Calculated properties

r2SCAN on HSE06 geometries predicts that Re on Al's site in wurtzite AlN (space group P63mc) (charge +2, spin 1, about C3v symmetry, nucleus: N with 1 Re at 1.91 Å and 3 Al at 1.95 to 1.97 Å, 1.91 Å from the atom with the most spin, mean of 3 alike) (remark: in a test radical the isotropic part was over 25% off the all-electron value) has an isotropic ¹⁴N hyperfine coupling a of 1.43 MHz and an axial ¹⁴N hyperfine coupling b (A∥ = a + 2b) of 1.75 MHz.

r2SCAN+rVV10//rev-vdW-DF2 gives the reaction CuI* + H* → Cu* + HI* on Al/Cu-terminated θ-CuAl2(101) (remark: this method puts whole depositions too far uphill) a reaction energy (each species adsorbed separately) of 1.94 eV.

ωB97X-D3(BJ) predicts that the saddle point for the gas-phase SiH(CH3)3 + CH3CH2OH → SiH(CH3)2(OCH2CH3) + CH4 protonolysis reaction (on the S = 0 spin surface) has a Si-C distance (breaking bond) of 2.25 Å, a Si-C Mayer bond order (breaking bond) of 0.64, a H-O distance (breaking bond) of 1.10 Å, a H-O Mayer bond order (breaking bond) of 0.57, a Si-O distance (forming bond) of 1.87 Å and a Si-O Mayer bond order (forming bond) of 0.63.

ωB97M-V/SMD//B3LYP-D4 with no outer waters gives the dication [Ir(C3H4N2)(OH)(H2O)4]²⁺ in water (octahedral, singlet, ligand bound by 1 ring N, protonated at ring N; ligand, in any protonation state: pyrazole) an intrinsic atomic orbital charge on Ir of 1.32 e, an intrinsic atomic orbital charge on the pyrazole ligand of 0.31 e, a mean intrinsic atomic orbital charge per water ligand of 0.23 e, an intrinsic atomic orbital charge on the hydroxide ligand of -0.54 e and an intrinsic atomic orbital charge on the most positive H of 0.452 e.

r2SCAN gives an O atom (bonded to 2 Ga and 1 Zn; 3.64 Å from the defect) at an O vacancy holding one H (charge +1; as H on metal; the missing O was bonded to 2 Ga and 1 Zn; nearest metals Ga at 1.7 Å, Zn at 2.0 Å, Ga at 2.5 Å, Zn at 2.9 Å and Ga at 3.1 Å) in amorphous GaZnO_x (Ga/Zn = 2/1) (remark: not checked against measurements; a learned potential made the glass; includes a lasting rearrangement of the glass; without the cell's charged background, about 0.2 eV higher per unit of positive charge; with the core hole its sign may differ) an initial-state O 1s binding-energy shift (relative to its element's mean in the defect-free film) of 0.22 eV and an initial-state O 1s binding-energy shift (relative to the same atom without the defect) of -0.29 eV.

r2SCAN predicts that a Zn atom (bonded to 4 O; 2.66 Å from the defect) at interstitial H (charge -1; as H on metal; nearest metals Ga at 1.6 Å, Zn at 1.8 Å, In at 2.5 Å, Zn at 2.7 Å and Ga at 3.1 Å) in amorphous In-Ga-Zn-O (In:Ga:Zn = 4:1:1) (remark: such values missed their lab check; a learned potential made the glass; usually not the lowest form at this charge; includes a lasting rearrangement of the glass) has a quadrupole coupling C_Q of ⁶⁷Zn of -20.2 MHz and a field-gradient asymmetry η of 0.42.

r2SCAN on HSE06 geometries gives S on O's site in MgO (space group Fm-3m) (charge +1, spin 1/2, about D2h symmetry, nucleus: O with 6 Mg at 2.08 to 2.11 Å, 5.93 Å from the atom with the most spin, mean of 2 alike) (remark: in a test radical the isotropic part was over 25% off the all-electron value) an isotropic ¹⁷O hyperfine coupling a of -1.82 MHz and an axial ¹⁷O hyperfine coupling b (A∥ = a + 2b) of -2.41 MHz.

r2SCAN ΔSCF on r2SCAN+rVV10 geometries gives a Cl atom (in Cl5W; bonded to W; Cl-W 2.27 Å; one of 2 alike) of reacted WCl6 (split into Cl5W (on Co and Si) and Cl (on Si)) on adsorbate-free (111) surface of CoSi2 with Si/Co/Si as its top three atomic layers (surface concentration Γ = 0.91 nm⁻²) (remark: not checked against measurements; other products may be lower) a core-level Cl 2p3/2 binding-energy shift (relative to Cl bonded to W in gaseous WCl6, after adding the adsorbate-free surface's work function) of -2.45 eV, an initial-state part of the Cl 2p3/2 shift (relative to Cl bonded to W in gaseous WCl6, after adding the adsorbate-free surface's work function) of -0.11 eV and a final-state (screening) part of the Cl 2p3/2 shift (relative to Cl bonded to W in gaseous WCl6, after adding the adsorbate-free surface's work function) of -2.34 eV.

r2SCAN+rVV10 predicts that O/H-Ge(111) (one H atop every surface Ge, 7.2 O per nm²) (lateral cell area of 1.25 nm²) (remark: this method missed its lab check on level shifts) has a highest occupied level of the slab's upper half (relative to vacuum) of -4.88 eV and a lowest unoccupied level of the slab's upper half (relative to vacuum) of -4.27 eV.

optB88-vdW//rev-vdW-DF2 predicts that the elementary step Ir(hfac)* + O* → Ir(CF3C(O)CC(CF3)O)* + OH* on the Ir(100) surface (hfac: hexafluoroacetylacetonate) (remark: the same calculation in rev-vdW-DF2 missed its lab check) has an activation barrier from the separately adsorbed reactants of 1.08 eV.

PBEsol ΔSCF on r2SCAN geometries gives a beryllium atom occupying a boron lattice site in cubic BAs (charge -1, atom: B with 4 As at 2.06 to 2.08 Å, 3.4 Å from the defect) (remark: such values missed their lab check, which had only other elements; one k-point can split like atoms by about 0.3 eV) a core-level B 1s binding-energy shift (relative to the perfect crystal) of -0.43 eV.

r2SCAN+rVV10 gives the band of the bend of OH bonded to La and Si (mixed with the antisymmetric Si-O stretch of O bonded to La and two Si; the highest in wavenumber of 3 such; one mode per cell) at the reacting site after the step La-O-H* + HfCl4 → La-O-HfCl3* + HCl (earlier: LaCp3 binds at O-H and loses Cp as CpH, then H2O replaces the grafted group's Cp with OH, releasing CpH (twice)) on α-cristobalite SiO2(101) with 4.9 single silanols per nm² (1.6 nm² cell) (remark: the product may have lower forms) a share of the named motion in the band of 44 %.

r2SCAN+rVV10 predicts that a C atom (in C9H21O3Ti; bonded to 3 H and C; one of 6 alike) of the adsorbed product of the step N-H* + Ti(OiPr)4 → N-Ti(OiPr)3* + iPrOH on TiN(111), with a full layer of NH in the places of the next N (coverage 1.08 per nm²) (remark: an idealized termination; the product may have lower forms) has a bond length C-H of 1.09 Å, a bond length C-C of 1.52 Å and a height above the adsorbate-free surface's top heavy atom of 3.6 Å.

DD-PBE0 on HSE06 geometries gives the complex formed by an indium atom occupying a tin lattice site and an indium atom occupying a tin lattice site in tetragonal rutile SnO2 (charge +1, spin 3/2, about C1 symmetry, nucleus: Sn with 6 O at 2.00 to 2.13 Å, 2.13 Å from the atom with the most spin) (remark: a lower, rearranged state exists; a state with opposed spins is lower; the ground state is unsure; the isotropic part lacks core polarization) an isotropic ¹¹⁹Sn hyperfine coupling a of 48.0 MHz and an axial ¹¹⁹Sn hyperfine coupling b (A∥ = a + 2b) of 1.95 MHz.

r2SCAN+rVV10//rev-vdW-DF2 gives the H-elimination step cyclo[CCH2CHCHCH]* → cyclo[CCHCHCHCH]* + H* on a HfN(100) slab with Hf/N termination (remark: the same calculation in rev-vdW-DF2 missed its lab check) an activation barrier from the adsorbed reactant of 0.79 eV.

RPBE predicts that Y/Ni(111) (single adatom) (remark: the same calculation in r2SCAN+rVV10 missed its lab check on metal adatoms) has an adsorption energy from the free atom (negative if bound) of -5.074 eV.

LC-ωPBE-D3(BJ)/SMD//B3LYP-D4 predicts that the cleavage of the Si–O bond by aqueous F⁻ in the SiH(GeH3)2-OH cluster model of SiGe (explicit solvation by 3 further H2O, 1 mol dm⁻³ etchant, associative mechanism as an alternative to the lowest route found) (remark: this method missed its lab check; rough, as a constrained structure stands in for a saddle) has a Gibbs energy barrier at 25 °C (largest rise from the reactants or any minimum reached first) of 97.7 kJ/mol.

HSE06 gives Fe on Ga's site next to Mg on Ga's site in β-Ga2O3 (space group C2/m) (in its lowest form at each charge) (remark: not checked against measurements) a relaxation volume (charge 0) of 1.8 Å³.

r2SCAN predicts that a Zn atom (bonded to 3 O; 3.83 Å from the defect) at an O vacancy (charge 0; the missing O was bonded to 3 In; nearest metals In at 1.6 Å, In at 2.0 Å, In at 2.1 Å, Zn at 3.6 Å and Zn at 3.6 Å) in amorphous InZnO_x (In/Zn = 2/1) (remark: not checked against measurements; a learned potential made the glass; with the core hole its sign may differ) has an initial-state Zn 1s binding-energy shift (relative to its element's mean in the defect-free film) of 0.66 eV and an initial-state Zn 1s binding-energy shift (relative to the same atom without the defect) of 0.04 eV.

B3LYP-D4/C-PCM gives the first transition state in the aqueous cleavage of the Si-Si bond of SiH(OH)2-SiH3 (a cluster model of silicon) by HF2⁻ with NH4⁺ (3 further explicit waters, etchant at 1 mol/L, its parts already together, associative path; at this point: Si-F forms) a Si-Si distance (bond to the leaving group) of 2.339 Å, a magnitude of the imaginary frequency of 71 cm-1, a Si-F distance (forming bond) of 2.241 Å and an angle between the forming bond and the bond to the leaving group of 78 degrees.

r2SCAN gives the recoil ejection of W from the surface of bare WC(0001), ending in W (momentum imparted along the outward normal to the topmost atom, W, held to the surface by 3 W-C bonds, 0.88 nm² surface cell at 0 K) a mean length of its W-C bonds to the surface (before the kick) of 2.15 Å, a Bader charge of the kicked W (before the kick) of 0.61 e and a mean Bader charge of the C bonded to it (before the kick) of -1.23 e.

ωB97M-V//ωB97X-D3(BJ) gives gaseous RuCl2F2 an energy of the triplet relative to the quintet of 2.4 kJ/mol and an energy of the singlet relative to the quintet of 2.2 kJ/mol.

r2SCAN with a full core hole predicts that an O atom (neighbours Zn at 1.86 Å (which has 4 O), In at 2.03 Å (5 O), In at 2.12 Å (5 O); 2.11 Å from the defect) at an O vacancy (charge +2; the missing O was bonded to 3 In; nearest metals In at 2.1 Å, In at 2.1 Å, In at 2.7 Å, Zn at 3.0 Å and In at 3.8 Å) in amorphous InZnO_x (In/Zn = 5/1) (smeared by 1 eV, energy axis anchored to the peak position measured for ZnO) (remark: such values missed their lab check; a learned potential made the glass) has an onset of the O K-edge absorption (where the cross-section reaches 0.25 Mb) of 531.68 eV, a centroid of the O K-edge absorption (over 528 to 548 eV) of 538.54 eV, a peak energy of the O K-edge absorption (1st of 2 peaks) of 534.3 eV and a peak energy of the O K-edge absorption (2nd of 2 peaks) of 538.1 eV.

PBEsol gives a single Fe adatom on Mo(211) (remark: the same calculation in r2SCAN+rVV10 missed its lab check on metal adatoms) an adsorption energy from the free atom (negative if bound) of -5.225 eV.